Computed values

formula; case; functional; remark; result
gas-phase reaction AlH2(NMe2) → AlH(NMe2) + H; -; PBE0-D3(BJ); not checked against measurements; "bond dissociation enthalpy at 298 K 338.3 kJ/mol; reaction entropy at 298 K and 1 bar 122 J/(mol K)"
NbCl₅(ads) on a-HfO₂, OH site density 6.7 /nm²; coverage 0.84 per nm², intact; r2SCAN+rVV10; "not checked against measurements; one small patch, and a learned potential made the glass; a bond of the surface opens"; adsorption energy (negative if bound) -2.38 eV
L12 Al₃Lu; r2SCAN structure; HSE06; -; product ρλ of resistivity and mean free path (constant mean free path) 13.2 ×10⁻¹⁶ Ω m²
a-In–Ga–Zn–O with cation ratio In:Ga:Zn = 3:2:1; In atom (bonded to 6 O at 2.03 to 2.38 Å), defect-free, quenched sample 2; HSE06 on r2SCAN geometries; "such values missed their lab check, which had only other elements; a learned potential made the glass; the sign means little, as η is near 1"; quadrupole coupling C_Q of ¹¹⁵In -295 MHz
a-SiO₂ functionalized with OH at 4.1 groups/nm²; "C atom (in C2H2; bonded to H and C, and to O of the surface) of reacted C2H2 (inserted into a surface Si-O bond), coverage 0.69 per nm²"; r2SCAN+rVV10; "one small patch, and a learned potential made the glass; the surface is metastable, as it has a lower form; other products may be lower"; "bond length C-H 1.09 Å; bond length C-C 1.34 Å; bond length C-O (to the surface) 1.36 Å; height above the adsorbate-free surface's top heavy atom -1.0 Å"
amorphous oxide of In and Zn in the atomic ratio 1:2; "O atom (neighbours Zn at 1.94 Å (which has 4 O), Zn at 1.97 Å (3 O), Zn at 2.07 Å (4 O), Zn at 2.17 Å (5 O); 2.73 Å from the defect) at an O vacancy (charge +2; the missing O was bonded to 1 In and 3 Zn; nearest metals Zn at 2.0 Å, Zn at 2.2 Å, In at 2.4 Å, Zn at 2.7 Å and Zn at 3.3 Å)"; r2SCAN; "such values missed their lab check; a learned potential made the glass; includes a lasting rearrangement of the glass; the sign means little, as η is near 1"; "quadrupole coupling C_Q of ¹⁷O -2.52 MHz; field-gradient asymmetry η 0.88"
hydroxylated monoclinic ZrO2(-111), with 4.5 bridging OH per nm²; "reaction Ru(chd)(CO)3 → RuC9H8O3* (in which its C bonds to the surface's O; Ru(chd)(CO)3 = tricarbonyl(1,3-cyclohexadiene)ruthenium), 1.33 nm² cell, gas at 10 Pa"; transition-state theory on rev-vdW-DF2//r2SCAN+rVV10; "this method missed its lab check on sticking probabilities; the product can fall back, so it assumes a further step that takes 1 s; with estimated vibrations"; "log10 of the net rate per site in s⁻¹, ignoring competing reactions (150 °C) -14.2; log10 of the net rate per site in s⁻¹, ignoring competing reactions (250 °C) -14.6; log10 of the net rate per site in s⁻¹, ignoring competing reactions (350 °C) -14.9; log10 of the net rate per site in s⁻¹, ignoring competing reactions (450 °C) -15.1"
GeH(GeH₃)₂-H oxidation at the Ge-H bond (Ge cluster model, oxidant: H₂O₂, solvent: water); 3 further explicit waters, etchant at 1 mol/L, one-step oxidation; LC-ωPBE-D3(BJ)/SMD//B3LYP-D4; this method missed its lab check; "Gibbs energy of the reactant complex relative to the separated reactants (25 °C) 26.6 kJ/mol; Gibbs energy of the transition state relative to the separated reactants (Ge-O forms, H-O forms, Ge-H breaks, O-O breaks and 4 H transfers, 25 °C) 181.5 kJ/mol; Gibbs energy of the product complex relative to the separated reactants (25 °C) -338.5 kJ/mol"